{"compound": "a-SiO2 surface at a coverage of 4.1 OH/nm²", "system": "band of the rock of CH3 bonded to C (mixed with the C-C stretch of CH3 bonded to C; rock of CH3 bonded to N; the lower in wavenumber of 2 such; 2 modes per cell) at the reacting site after the step O-H* + O-Hf(NEtMe)3* → (O)2Hf(NEtMe)2* + HNEtMe (earlier: Hf(NEtMe)4 binds at O-H and loses NEtMe as HNEtMe), computational cell 1.5 nm² in area", "method": "rev-vdW-DF2", "remark": "not checked against measurements; one small patch, and a learned potential made the glass; the product may have lower forms", "infrared intensity I⊥ (per cell, field perpendicular to the surface plane) [km/mol]": 40}
{"compound": "YSi", "space_group": "Cmcm", "system": "interstitial Si", "method": "RPBE", "remark": "the same calculation in r2SCAN missed its lab check on diffusion in compounds; a lower path may exist", "energy barrier for migration in the a direction, Em [eV]": 1.22, "activation energy for diffusion along a (formation + migration), stoichiometric crystal at 300 °C [eV]": 4.15, "migration barrier along b [eV]": 1.22, "total diffusion barrier along the b axis including defect formation, at stoichiometry and 300 °C [eV]": 4.15, "migration barrier along c [eV]": 0.79, "defect formation energy plus migration barrier along the c axis, stoichiometric crystal at 300 °C [eV]": 3.73}
{"compound": "amorphous Si3N4 film surface with NH2 and NH site densities of 4.3 and 4.3 nm⁻², respectively", "system": "reaction Mo(CO)6 → Mo(CO)5* + CO at a full inhibitor layer of HCOOH (bound by HCOOH + NH2* → CHO2* + NH3; 4.3 per nm²), less one molecule per cell,, 1.16 nm² of surface per supercell", "method": "rev-vdW-DF2//r2SCAN+rVV10", "remark": "not checked against measurements; its edge-sharing tetrahedra may be unusually reactive; one patch of a glass that a learned potential made; the slab has a lower form", "ETS relative to the separated reactants [eV]": 0.85, "Ea from the adsorbed state [eV]": 1.39, "TS energy on the inhibited surface relative to that on the uninhibited surface, each at its best site [eV]": 0.19, "reaction energy to the adsorbed products, relative to the separated reactants [eV]": 0.20, "reaction energy including product desorption, relative to the separated reactants [eV]": 0.44}
{"compound": "amorphous InGaZnO4 (cooled at 3 K/ps)", "system": "O atom (neighbours Ga at 1.90 Å (which has 3 O), Zn at 1.97 Å (4 O), In at 2.19 Å (5 O), In at 2.32 Å (5 O); 2.32 Å from the defect) at an O vacancy (charge +1; the missing O was bonded to 1 In, 1 Ga and 2 Zn; nearest metals Ga at 1.6 Å, In at 2.1 Å, Zn at 2.5 Å, Zn at 2.5 Å and Zn at 3.7 Å)", "method": "DFT (r2SCAN)", "remark": "a learned potential made the glass; this form is never the stable one in HSE06", "atomic s spin population ρs in the PAW sphere [electrons]": 0.008, "p-orbital spin population in the atom's PAW sphere [electrons]": 0.052}
{"compound": "bare RuAl(110)", "system": "N atom (bonded to 2 C and Si, and to Ru of the surface; one of 2 alike) of intact adsorbed SiH2(NMe2)2, coverage 1.00 per nm²", "method": "PBEsol ΔSCF on r2SCAN+rVV10 geometries", "remark": "its lab check passed, but had no case like this; at best metastable, as a reacted form is lower", "N 1s core-level binding energy relative to EF (calibrated against one experimental peak) [eV]": 398.46}
{"compound": "CH3NCH2–MoSi2(110) adsorption system (tetragonal substrate, molybdenum/silicon surface termination)", "method": "r2SCAN+rVV10//rev-vdW-DF2", "remark": "the same calculation in rev-vdW-DF2 missed its lab check", "E_ads (negative if bound) [eV]": -2.36, "energy of formation from CH4(g), NH3(g) and H2(g) [eV]": 1.14}
{"compound": "ruthenium monosilicide", "space_group": "Pm-3m", "system": "suspended (111)-oriented film, 0.76 nm in thickness,, 9 atomic planes, both outermost planes Si, [10-1] transport at 300 K", "method": "PBEsol + non-self-consistent spin-orbit coupling on rescaled r2SCAN geometries", "remark": "not checked against measurements", "ballistic conductance per unit width for a Fermi level shift of -0.2 eV [G₀/nm]": 7.33, "ballistic conductance per unit width for a Fermi level shift of -0.1 eV [G₀/nm]": 7.09, "ballistic conductance per unit width for a Fermi level shift of +0.1 eV [G₀/nm]": 5.84, "ballistic conductance per unit width for a Fermi level shift of +0.2 eV [G₀/nm]": 3.87}
{"compound": "polar Pca2₁ Hf0.5Zr0.5O2 containing Ca on 3.12% of cation sites together with compensating O-site vacancies on 1.56% of O sites", "system": "unstressed, one Zr16Hf15CaO63 SQS, uniform polarization inversion, SA-type oxygen displacement across the cation planes, Pbcm structure on the path", "method": "HSE06 on r2SCAN+rVV10 geometries", "calculated energy gap (at the transition state) [eV]": 4.8}
{"compound": "breaking of the Si-O bond in a cluster model of SiO2, Si(OSiH3)2(OH)-OSiH3, on reaction with H3PO4 in the aqueous phase", "system": "3 extra explicit H2O, [etchant] = 1 M, associative alternative to the lowest pathway found", "method": "ωB97M-V/SMD//B3LYP-D4", "remark": "this method missed its lab check", "Gibbs free energy of activation ΔG‡ at 25 °C for the greatest climb from the reactants or any previously reached minimum [kJ mol⁻¹]": 82.9}
{"compound": "hydroxylated α-Al2O3(0001), with 15.3 bridging OH per nm²", "system": "surface O atom (bonded to 2 Al, and to Hf of the adsorbate; accepting an H bond from O; level with the adsorbate-free surface's top heavy atom) beside the adsorbed product of the step O-Hf(NEtMe)3* + H2O → O-Hf(NEtMe)2(OH)* + HNEtMe (earlier: Hf(NEtMe)4 binds at O-H and loses NEtMe as HNEtMe), coverage 0.73 per nm²", "method": "PBEsol ΔSCF on r2SCAN+rVV10 geometries", "remark": "its lab check passed, but had no case like this; the product may have lower forms", "O 1s binding energy (referenced to the vacuum level of the adsorbate-free surface, calibrated to one measured line) [eV]": 533.66, "O 1s binding energy shift relative to the substrate peak [eV]": -0.68}
{"compound": "hexagonal La2O3", "space_group": "P-3m1", "system": "interstitial N", "method": "DD-RSH-CAM", "remark": "the guest may have taken a host atom's site", "nearest-neighbour N–La distance, charge state -3 [Å]": 2.66}
{"compound": "two-atom system of uncharged Na and Mg in free space", "system": "lowest electronic state found, relative to the separated-atom limit", "method": "scalar-relativistic ωB97M-V", "remark": "not checked against measurements", "energy relative to the separated atoms at R = 0.8 Å [eV]": 94.71, "energy relative to the separated atoms at R = 0.9 Å [eV]": 57.94, "energy relative to the separated atoms at R = 1 Å [eV]": 36.58, "energy relative to the separated atoms at R = 1.1 Å [eV]": 24.04, "energy relative to the separated atoms at R = 1.2 Å [eV]": 16.55, "energy relative to the separated atoms at R = 1.3 Å [eV]": 11.94}
{"compound": "aqueous conversion of [Ca(NO3)(H2O)6]⁺ (distorted dodecahedral, singlet, ligand bound by 2 O) to [Ca(NO3)(H2O)7]⁺ (dodecahedral, singlet, ligand bound by 1 O)", "system": "balanced by liquid water; ligand, in any protonation state: nitrate", "method": "LC-ωPBE-D3(BJ)/SMD//B3LYP-D4 with no outer waters", "remark": "not checked against measurements", "standard-state Gibbs free energy change (25 °C) [kJ mol⁻¹]": 13.9}
{"compound": "single K atom on freestanding 1T-ZrS2 monolayer with one S vacancy in the top S layer", "method": "r2SCAN+rVV10", "remark": "this method missed its lab check", "E_ads at the most favorable site, referenced to the isolated atom, positive for binding [eV]": 2.86, "relative energy of the permeation transition state (reference: isolated atom) [eV]": 1.33, "E_f at the lowest-energy site (μ_K = bulk K) [eV]": -1.94, "E_f of the penetration transition state (μ_K = bulk K) [eV]": 2.25, "most favourable site energy, adatom on the perfect sheet taken as zero [eV]": 0.15, "energy difference between the penetration transition state and an adatom on the pristine sheet, positive if the transition state is higher [eV]": 4.34}
{"compound": "amorphous phase of In-Ga-Zn-O with 4:2:3 cation stoichiometry", "system": "Ga atom (neighbours O at 1.82, 1.87 and 1.89 Å; H at 1.58 Å; nearest metal Zn at 3.20 Å; 1.58 Å from the defect) at an O vacancy holding one H (charge -1; as H on metal; the missing O was bonded to 1 In, 1 Ga and 2 Zn; nearest metals In at 1.4 Å, In at 2.1 Å, In at 2.1 Å, Zn at 3.0 Å and Ga at 3.4 Å)", "method": "DFT (r2SCAN)", "remark": "such values missed their lab check; a learned potential made the glass; metals trap two of the electrons, and in HSE06 such forms are almost never as stable as charge +1", "nuclear quadrupole coupling constant C_Q of ⁷¹Ga [MHz]": 17.4, "asymmetry ηQ of the quadrupole coupling tensor": 0.66}
{"compound": "a free-standing (011) film of 8 cation layers cut from monoclinic (P21/c) HfO2", "system": "with 1 HCl taken up on each face per 37 Å² cell", "method": "r2SCAN+rVV10", "remark": "not checked against measurements", "mean QTAIM charge of the cations in cation plane 1 from the surface (top and bottom averaged) [e]": 2.62, "mean QTAIM charge of the cations in cation plane 2 from the surface (top and bottom averaged) [e]": 2.65, "mean QTAIM charge of the cations in cation plane 3 from the surface (top and bottom averaged) [e]": 2.65, "mean QTAIM charge of the cations in cation plane 4 from the surface (top and bottom averaged) [e]": 2.65}